We ran r2SCAN on HSE06 geometries on O on P's site next to Si on In's site in zinc-blende InP (space group F-43m) (charge +1, spin 1/2, about Cs symmetry, nucleus: O with 1 Si at 1.62 Å and 1 In at 2.27 Å, part of the defect, 3.2 Å from the atom with the most spin) (remark: this charge is never the stable one) and found that its quadrupole coupling eQVzz/h of ¹⁷O is -4.53 MHz and its net spin on the atom (in its Voronoi cell) is 0.082 electrons. We ran HSE06 hybrid DFT on one F atom replacing one O atom in a-InGaZnO4 (O position, pre-defect bond distances (Å): 1.97 (Zn), 2.01 (Ga), 2.11 (In), 2.54 (In)) (remark: a learned potential made the glass; not checked against measurements; one site in one model) and found that its Fermi level, counted upwards from the conduction band minimum, at which the ion takes two electrons and parts into a neutral O vacancy and a distant ion (charge +1) is 0.50 eV. We ran ωB97X-D3(BJ) on the transition state of the gas-phase protolysis Nb(CH3O)Cl4 + CH3OH → Nb(CH3O)2Cl3 + HCl (singlet path) and found that its Nb-Cl distance (breaking bond) is 2.79 Å, its Nb-Cl Mayer bond order (breaking bond) is 0.45, its H-O distance (breaking bond) is 1.43 Å, its H-O Mayer bond order (breaking bond) is 0.20, its Nb-O distance (forming bond) is 1.98 Å and its Nb-O Mayer bond order (forming bond) is 0.75. We ran r2SCAN+rVV10//rev-vdW-DF2 on the reaction 1/2 [NiCl2]2(g) + 1/3 B2H6(g) → Ni(s) + 2/3 BCl3(g) + H2(g) (remark: this method missed its lab check, putting depositions too far uphill) and found that its electronic reaction energy is -1.41 eV, its reaction free energy with each gas at 1 bar (200 °C) is -1.79 eV, its reaction free energy with each gas at 1 bar (300 °C) is -1.85 eV and its reaction free energy with each gas at 1 bar (400 °C) is -1.90 eV. We ran optB88-vdW on rev-vdW-DF2 geometries on an ordered monolayer of the phosphonic acid C4H11O3P (R-PO(OH)2 → RPO3* + H2, R = butyl) on bare Ta(110) surface (molecules packed at 5.21 per nm², 2 to a cell) (remark: not checked against measurements) and found that its reaction energy per molecule (from the uncoated surface and the gas, negative if favourable) is -4.03 eV. When a defect pair of an interstitial N atom and a Ta atom occupying a Hf lattice site in m-HfO2 (charge -3, spin 1/2, about C1 symmetry, nucleus: Hf with 7 O at 2.04 to 2.24 Å, 3.48 Å from the atom with the most spin) is calculated with HSE06 hybrid DFT (remark: hardly checked against measurements for such a metal; the isotropic part lacks core polarization), the isotropic ¹⁷⁷Hf hyperfine coupling a is 10.0 MHz and the axial ¹⁷⁷Hf hyperfine coupling b (A∥ = a + 2b) is -0.29 MHz. We ran HSE06 hybrid DFT on a defect pair of a Si vacancy defect and a S atom occupying an O lattice site in alpha-quartz O2Si (lowest formation energy configuration for each q) (remark: not checked against measurements) and found that its change in formation energy at a hydrostatic volume change of -1.5% (charge +2, Fermi level at the valence band top) is -31 meV, its change in formation energy at a hydrostatic volume change of +1.5% (charge +2, Fermi level at the valence band top) is 48 meV, its change in formation energy at -2% biaxial strain in the (001) plane (charge +2, Fermi level at the valence band top) is -56 meV, its change in formation energy at +2% biaxial strain in the (001) plane (charge +2, Fermi level at the valence band top) is 164 meV, its change in formation energy at -1% strain under uniaxial stress along [100] in the most favourable orientation (charge +2, Fermi level at the valence band top) is -59 meV and its change in formation energy at +1% strain under uniaxial stress along [100] in the most favourable orientation (charge +2, Fermi level at the valence band top) is 20 meV. We ran HSE06 hybrid DFT on a defect pair of a F atom occupying a C lattice site and an Al atom occupying a Si lattice site in 4H-CSi (4H polytype, charge +1, spin 1/2, on the hexagonal site of Si and the quasi-cubic site of C, about Cs symmetry, nucleus: Si with 4 C at 1.87 to 1.91 Å, 2.89 Å from the atom with the most spin, mean of 2 alike) (remark: this charge is never the stable one; the isotropic part lacks core polarization) and found that its principal ²⁹Si hyperfine value (smallest in size) is -24.7 MHz, its principal ²⁹Si hyperfine value (middle in size) is -25.6 MHz and its principal ²⁹Si hyperfine value (largest in size) is -28.8 MHz. We ran harmonic transition-state theory on optB88-vdW//rev-vdW-DF2 on the dissociation of adsorbed SiH2CH3 into adsorbed SiHCH3 and H on Pt(111) (remark: the same calculation in rev-vdW-DF2 missed its lab check on barriers; no saddle was found on the path; a reactant or product has no intact minimum; further bonds break past the saddle) and found that its log10 of the forward rate constant in s⁻¹ (200 °C) is 13.0, its log10 of the forward rate constant in s⁻¹ (300 °C) is 13.1 and its log10 of the forward rate constant in s⁻¹ (400 °C) is 13.1. We ran HSE06 hybrid DFT on Pb on Ga's site in GaAlSb2 (space group P-4m2) (an ordered alloy) (remark: not converged with the cell's size; this method missed its lab check on levels) and found that its zero phonon line (hole capture at charge 0) is 0.90 eV, its relaxation energy (hole capture at charge 0) is 0.14 eV, its mean phonon energy (hole capture at charge 0) is 20 meV, its lower bound on the Huang Rhys factor (hole capture at charge 0) is 7.3, its classical barrier to nonradiative capture (hole capture at charge 0) is 0.98 eV and its emission peak if radiative (hole capture at charge 0) is 0.75 eV. When a defect pair of a Mn atom occupying a Ga lattice site and a Mg atom occupying a Ga lattice site in alpha-GaN (lowest formation energy configuration for each q) is calculated with HSE06 hybrid DFT (remark: not checked against measurements), the change in formation energy at a hydrostatic volume change of -1.5% (charge +1, Fermi level at the valence band top) is 23 meV, the change in formation energy at a hydrostatic volume change of +1.5% (charge +1, Fermi level at the valence band top) is -26 meV, the change in formation energy at -2% biaxial strain in the (001) plane (charge +1, Fermi level at the valence band top) is 116 meV, the change in formation energy at +2% biaxial strain in the (001) plane (charge +1, Fermi level at the valence band top) is -27 meV, the change in formation energy at -1% strain under uniaxial stress along [100] in the most favourable orientation (charge +1, Fermi level at the valence band top) is 58 meV and the change in formation energy at +1% strain under uniaxial stress along [100] in the most favourable orientation (charge +1, Fermi level at the valence band top) is 10 meV. When interstitial H in amorphous Sn-Zn-O with an Sn/Zn atomic ratio of 1/2 (N = 154 atoms, sample 2) is calculated with DD-PBE0 + transition-state theory with r2SCAN prefactors (remark: a learned potential made the glass; the activation energy is too high, to judge by measurements on In-Ga-Zn oxides), the activation energy of the defect's diffusivity (charge +1, 100 to 400 °C) is 1.24 eV and the log10 of the diffusivity's Arrhenius prefactor in cm²/s (charge +1, 100 to 400 °C) is 0.0. We ran DLPNO-CCSD(T)/CBS//B3LYP-D4 plus ωB97M-V/SMD solvation on the aqueous process that converts HF + In(OH)2(NHInF2(H2O))(H2O) to In(OH)2(NH2)(H2O) + InF3(H2O) (solutes in molecular (undissociated) form, 1 M in pure water, implicit solvation only) (remark: checked against only a few measurements; the continuum hydrates HF too weakly) and found that its Gibbs energy of reaction at 25 °C is -20.2 kJ/mol. We ran harmonic transition-state theory on RPBE//rev-vdW-DF2 on HCOOH* dissociation to HCO* + OH* on Rh(111) with 1.3 acac/nm² preadsorbed (1.57 nm² cell, acac: acetylacetonate) (remark: the barrier may be too high, as the path starts above the reactants' lowest state; any barrier to entering the layer is left out) and found that its log10 of the reaction probability per collision from the gas (300 °C, if the layer doesn't block it) is -11.0. We ran r2SCAN meta-GGA on a Zn atom (bonded to 4 O; 3.10 Å from the defect) at interstitial H (charge -1; as a hydroxyl; nearest metals Ga at 2.4 Å, Zn at 2.4 Å, Zn at 2.8 Å, Zn at 3.0 Å and Zn at 3.1 Å) in amorphous oxide of Ga and Zn in the atomic ratio 1:5 (remark: such values missed their lab check; a learned potential made the glass; metals trap two of the electrons, and in HSE06 such forms are almost never as stable as charge +1; includes a lasting rearrangement of the glass) and found that its quadrupole coupling C_Q of ⁶⁷Zn is -21.4 MHz and its field-gradient asymmetry η is 0.61. When the reaction H(g) → H(surface) on initially unpassivated cubic TaN(100) with hydrogen adsorbed to an areal density of 2.6 atoms/nm² (0.77 nm² surface cell) is calculated with rev-vdW-DF2//r2SCAN+rVV10 (remark: not checked against measurements; r2SCAN+rVV10's magnetism here may be an artefact; the starting surface has a lower form), the mean reaction energy (from zero up to this coverage) is -2.74 eV. We ran RPBE//rev-vdW-DF2 on Al(CH3)2* → Al(CH3)* + CH3* on the Al/Co-terminated CoAl(110) surface with 14.3 preadsorbed Al atoms/nm² (surface cell area 0.91 nm²) (remark: no saddle, as the path falls straight to the products; the top lies below the separated reactants or products) and found that its energy of the proposed path's top above the separately adsorbed products is 1.31 eV. We ran PBEsol on HSE06 geometries on a defect pair of a P atom occupying a Si lattice site and a C atom occupying a N lattice site in orthorhombic N2OSi2 (space group Cmc2_1) (charge -1, spin 1/2, about C1 symmetry, nucleus: Si with 1 O at 1.63 Å and 3 N at 1.73 to 1.75 Å, 2.99 Å from the atom with the most spin) (remark: this charge is never the stable one) and found that its net spin on the atom (in its Voronoi cell) is 0.009 electrons. When an O atom (bonded to 1 H at 1.38 Å and 1 Si at 1.55 Å with an angle of 134°; 0.0 Å from the defect's centre; 1.5 Å into the amorphous SiO2 from the interface) at an O dangling bond (backed by one Si) (charge -1; 1.5 Å into the amorphous SiO2 from the interface) in a stack of a-SiO2/1L-MoS2 heterostructure is calculated with HSE06 on HSE06+D3(BJ) geometries (remark: one small model of the interface), the intrinsic-atomic-orbital (IAO) charge of O (ground state) is -0.98 e. When a surface Si atom (bonded to 3 Si, and to Co of the adsorbate; level with the adsorbate-free surface's top heavy atom) beside the adsorbed product of the step Si-H* + CoCp(CO)2 → Si-Co(CO)2* + CpH on Si(100)-(2×1), with one H on each dimer atom (coverage 0.85 per nm²) is calculated with HSE06 ΔSCF on r2SCAN+rVV10 geometries (remark: its lab check passed, but had no case like this; the product may have lower forms), the core-level Si 2p3/2 binding energy (from the vacuum level of the adsorbate-free surface, calibrated to one measured line) is 104.10 eV and the core-level Si 2p3/2 binding-energy shift (relative to the substrate's own line) is 0.19 eV. We ran r2SCAN meta-GGA on a Ga atom (bonded to 4 O; 3.36 Å from the defect) at interstitial H (charge -1; as H on metal; nearest metals Ga at 1.5 Å, In at 2.3 Å, Ga at 3.4 Å, Ga at 3.7 Å and Zn at 3.8 Å) in non-crystalline In–Ga–Zn oxide with [In]:[Ga]:[Zn] = 3:2:1 (remark: such values missed their lab check; a learned potential made the glass; usually not the lowest form at this charge; includes a lasting rearrangement of the glass; the sign means little, as η is near 1) and found that its quadrupole coupling C_Q of ⁷¹Ga is 22.5 MHz and its field-gradient asymmetry η is 0.97. We ran rev-vdW-DF2 on cleavage of hydrogen from surface-bound CNH2, with CNH and H both staying adsorbed, on Ni2Al3(10-11) terminated by aluminum (remark: not checked against measurements) and found that its reaction energy (each species adsorbed separately) is 0.00 eV. When a defect pair of an interstitial O atom and a Ge vacancy defect in zinc-blende Si0.5Ge0.5 (space group F-43m) (ordered-alloy cell, spin magnetization 0 μB with defect charge 0 and 1 μB with defect charge -1, defect charge -1 taken in a metastable atomic arrangement) is calculated with HSE06 hybrid DFT, the mass-weighted displacement ΔQ between the charge states (0/-1) is 3.17 amu^½ Å and the largest displacement of an atom between the charge states (0/-1) is 0.21 Å. When a defect pair of a Sr atom occupying a Hf lattice site and a Si atom occupying a Hf lattice site in ordered Hf0.5Zr0.5O2 (space group Pc) (polar orthorhombic phase, Hf and Zr in alternate (001) planes, charge -1, spin 1/2, about C1 symmetry, nucleus: Zr with 7 O at 2.05 to 2.27 Å, 2.27 Å from the atom with the most spin) is calculated with DD-PBE0 on HSE06 geometries (remark: this charge is never the stable one; the isotropic part is numerically unsure by about 3 MHz; the isotropic part lacks core polarization), the isotropic ⁹¹Zr hyperfine coupling a is 9.81 MHz. We ran RPBE//rev-vdW-DF2 on the CH2CHCHCO adsorbate on the Al/Ru-terminated RuAl(110) facet (remark: the same calculation in rev-vdW-DF2 missed its lab check on binding energies) and found that its harmonic free energy of adsorption at 10 Pa (200 °C) is 0.15 eV, its harmonic free energy of adsorption at 10 Pa (300 °C) is 0.46 eV and its harmonic free energy of adsorption at 10 Pa (400 °C) is 0.77 eV. When a self-supporting film (orientation (001), thickness 0.61 nm) of orthorhombic PdSi (space group Pnma) (slab of 8 atomic planes cleaved to leave Si 0.73 Å above the underlying Pd plane on each face, conduction along [100] at 300 K) is calculated with r2SCAN meta-GGA (remark: not checked against measurements), the ballistic conductance per width (Fermi level shifted by -0.2 eV) is 3.13 G₀/nm, the ballistic conductance per width (Fermi level shifted by -0.1 eV) is 2.72 G₀/nm, the ballistic conductance per width (Fermi level shifted by +0.1 eV) is 3.88 G₀/nm and the ballistic conductance per width (Fermi level shifted by +0.2 eV) is 3.68 G₀/nm. When an O atom (bonded to 4 In; 2.80 Å from the defect) at interstitial H (charge -1; as a hydroxyl; nearest metals Ga at 2.5 Å, In at 2.6 Å, In at 2.7 Å, Ga at 2.8 Å and In at 3.5 Å) in amorphous oxide of In and Ga in the atomic ratio 2:1 is calculated with r2SCAN meta-GGA (remark: not checked against measurements; a learned potential made the glass; it may ionize in a larger cell; metals trap two of the electrons, and in HSE06 such forms are almost never as stable as charge +1; without the cell's charged background, about 0.2 eV higher per unit of positive charge; with the core hole its sign may differ), the initial-state O 1s binding-energy shift (relative to its element's mean in the defect-free film) is -0.19 eV and the initial-state O 1s binding-energy shift (relative to the same atom without the defect) is 0.18 eV. When a defect pair of an Y atom occupying an Al lattice site and a Ga atom occupying an Al lattice site in sapphire (Al2O3) (charge +1, spin 1/2, about C1 symmetry, nucleus: O with 4 Al at 1.87 to 2.02 Å, 2.43 Å from the atom with the most spin) is calculated with DD-PBE0 on HSE06 geometries, the isotropic ¹⁷O hyperfine coupling a is -20.8 MHz, the axial ¹⁷O hyperfine coupling b (A∥ = a + 2b) is -20.9 MHz, the quadrupole coupling eQVzz/h of ¹⁷O is -1.01 MHz and the net spin on the atom (in its Voronoi cell) is 0.117 electrons. We ran r2SCAN on HSE06 geometries on a defect pair of a Ge atom occupying an Y lattice site and a Ca atom occupying an Y lattice site in cubic O3Y2 (space group Ia-3) (charge +1, spin 1/2, on the Y site with 6 O at a mean 2.28 Å and the Y site with 6 O at a mean 2.28 Å, about C1 symmetry, nucleus: O with 2 Y at 2.23 to 2.29 Å and 1 Ca at 2.38 Å, with the most spin) and found that its quadrupole coupling eQVzz/h of ¹⁷O is -14.0 MHz and its net spin on the atom (in its Voronoi cell) is 0.785 electrons. We ran r2SCAN ΔSCF on a Zn atom (neighbours O at 1.89, 2.06 and 2.08 Å; H at 1.74 Å; nearest metal Zn at 2.94 Å; 1.74 Å from the defect) at an O vacancy holding two H (charge +2; as one H on metal and a hydroxyl; the missing O was bonded to 1 In and 2 Zn; nearest metals Zn at 1.7 Å, In at 2.1 Å, Zn at 2.5 Å, In at 3.4 Å and In at 3.5 Å) in amorphous oxide of In and Zn in the atomic ratio 2:1 (remark: not checked against measurements; a learned potential made the glass; without the cell's charged background, about 0.2 eV higher per unit of positive charge) and found that its core-level Zn 2p binding-energy shift (relative to its element's mean in the defect-free film) is 0.82 eV. When an O atom (bonded to 2 Si at 1.61 to 1.63 Å with an angle of 136°; 3.3 Å from the defect's centre; 1.4 Å into the amorphous SiO2 from the interface) at a Ge dangling bond (backed by two Si and one Ge) (charge 0; spin moment 1 μB; 0.9 Å into the Si0.5Ge0.5 from the interface) in a stack of relaxed Si0.5Ge0.5(001) capped with SiO2 is calculated with HSE06 ΔSCF (remark: atoms' shifts narrowly missed their lab check; one small model of the interface; the alloy is an ordered stand-in; the mean of any spin-split line), the core-level O 1s binding-energy shift (relative to the same atom without the defect) is -0.04 eV. We ran HSE06 hybrid DFT on N on O's site next to Y on Ti's site in anatase TiO2 (space group I41/amd) (charge -1, spin 1/2, about C2v symmetry, nucleus: Y with 5 O at 2.12 to 2.24 Å and 1 N at 2.34 Å, part of the defect, 2.34 Å from the atom with the most spin) (remark: this charge is never the stable one; the isotropic part lacks core polarization) and found that its isotropic ⁸⁹Y hyperfine coupling a is 2.85 MHz and its axial ⁸⁹Y hyperfine coupling b (A∥ = a + 2b) is -0.77 MHz.